Computed values

[r²SCAN+rVV10] Nb-Mo compound Nb5Mo [No. 123], titanium-for-niobium substitution (TiNb) (site 1 of 3), 1 out of 20: DOS within ~0.4 eV of EF = 1.179 states/eV per atom